Calculated properties

Zr4InAlC2 (P-6m2) by r²SCAN → reflectance at a wavelength of 450 nm 46 %, reflectance at a wavelength of 550 nm 45 %, reflectance at a wavelength of 633 nm 49 %, reflectance at a wavelength of 650 nm 50 %
Rb2CaGeBr6 (Fm-3m) by r2SCAN+rVV10 → energy above the hull (EAH) 57 meV/atom, atomization energy per atom 3.33 eV/atom, ρ 3.68 g/cm3
chromium metaphosphate (P-6c2) by HSE06 → calculated lowest direct bandgap 5.56 eV
SrCoIrAs2 (I-4m2) by r²SCAN → As 4p electron count per atom (filled states) 3.9, occupied As 4p band center relative to the Fermi level -4.40 eV
Sc2IrIn8 (P4/mmm) by r²SCAN → electronic density of states at the Fermi level N(E_F) 0.37 per eV per atom
La7Co2Ga2 (Cmmm) by r²SCAN → La 5d electron count per atom (filled states) 2.3, occupied La 5d band center relative to the Fermi level -1.43 eV, La 4f electron count per atom (filled states) 0.2, occupied La 4f band center relative to the Fermi level -1.19 eV, Co 3d electron count per atom (filled states) 7.9, occupied Co 3d band center relative to the Fermi level -1.67 eV
LaCoSb3 (Pbcm) by r²SCAN → Co atomic magnetic moment μ(Co) 0.78 μ_B
Sc3Cu2Ag3 (P-62m) by r²SCAN → formation energy per atom -0.2 eV/atom
LaYNi4Sn2 (P-6m2) by r²SCAN → density of states at the Fermi energy including spin-orbit interaction 0.69 per eV per atom
CaLaNi6Pd2B2 (P6/mmm) by r²SCAN → real part of the dielectric function at 633 nm 0.10, absorptive part ε_2 of the complex permittivity for 633 nm light 21
Ta5Mo (C2/m) by r²SCAN → interband ε_2 at 0.5 eV 72, interband ε_2 at 0.75 eV 44, interband ε_2 at 1 eV 25, interband ε_2 at 1.25 eV 14, interband ε_2 at 1.5 eV 12, interband ε_2 at 2 eV 14
Bi16Te3 (R-3m) by r2SCAN+rVV10 → density of states at the Fermi energy including spin-orbit interaction 0.05 per eV per atom
Ce(TeO3)2 (P2_1/c) by r²SCAN → principal EFG component V_zz at the Ce site 12.0 ×10²¹ V/m², asymmetry parameter η of the Ce EFG tensor 0.19
Fe2CuZn (Cmm2) by r²SCAN → C11 162 GPa, C12 148 GPa, C13 129 GPa, C22 254 GPa, C23 59.4 GPa, C33 247 GPa
MnFeZn2 (Cmmm) by r²SCAN → atomic volume 13 Å³ per atom
Mg3RhIr2In3 (P-62m) by r²SCAN → unscreened free-electron (Drude) plasma energy 5.47 eV, minimum principal-axis bare plasma energy ħω_p,min 3.81 eV, first (lowest) plasmon energy 14.50 eV, plasmonic quality factor −ε_1/ε_2 at 633 nm 0.11, solar absorptance α_s (opaque) 38 %, daylight transmittance of a 10 nm film 29 %
HfFe4P12 (Im-3) by r²SCAN → interband ε_2 at 0.5 eV 0.07, interband ε_2 at 0.75 eV 0.21, interband ε_2 at 1 eV 16, interband ε_2 at 1.25 eV 23, interband ε_2 at 1.5 eV 17, interband ε_2 at 2 eV 17
WMnAs2 (Pmn2_1) by r²SCAN → density of states at the Fermi energy including spin-orbit interaction 0.30 per eV per atom
FeB-type manganese monoboride by r²SCAN → C44 228 GPa, C55 186 GPa, C66 230 GPa
Ni5SnSb (P4/mmm) by r²SCAN → density of states at the Fermi energy including spin-orbit interaction 0.50 per eV per atom
NiCu2Zn2 (Cmmm) by r²SCAN → ρ 8.61 g/cm3
La5PTe5 (C2/m) by r2SCAN+rVV10 → density of states at the Fermi energy including spin-orbit interaction 0.40 per eV per atom
Hf4MnPd15 (P4/mmm) by r²SCAN → resistivity × MFP, worst axis 50.1 ×10⁻¹⁶ Ω m², spin polarization of the current 11 %
Rb2MgPd2O6 (C2/m) by r2SCAN+SOC → r2SCAN-calculated gap including spin-orbit effects 1.86 eV
difluorophenol (P2_12_12_1) by r2SCAN+rVV10 → formation energy per atom -0.5 eV/atom
CaNiIrP2 (I-4m2) by r²SCAN → Ni 3d electron count per atom (filled states) 8.9, occupied Ni 3d band center relative to the Fermi level -2.37 eV, Ir 5d electron count per atom (filled states) 8.2, occupied Ir 5d band center relative to the Fermi level -3.88 eV, P 3p electron count per atom (filled states) 3.8, occupied P 3p band center relative to the Fermi level -5.42 eV
Ba2Ca (R-3m) by r²SCAN → d ln M/d ln V 0.63, bulk modulus 9.7 GPa
KCuPdS5 (P2_1/m) by r²SCAN → average K Bader charge 0.85 e, average Cu Bader charge 0.54 e, average Pd Bader charge 0.30 e, average S Bader charge -0.34 e
MoRh6Pt (P4/mmm) by r²SCAN → elastic shear modulus 149 GPa, Young modulus 380 GPa, Poisson's ratio σ 0.28, ρ 13.4 g/cm3, bulk modulus 283 GPa, universal anisotropy factor A_U 0.29
Cs3Pb2US6 (C2/m) by r2SCAN+rVV10 → magnitude of m_s(U) with SOC 1.10 μ_B, net spin moment μ_S from a spin-orbit calculation 0.93 μB per formula unit
RbTlWS4 (P2_1/m) by HSE06 → calculated band gap 2.8 eV
Na6MgF8 (Fm-3m) by r²SCAN → atomic volume 13 Å³ per atom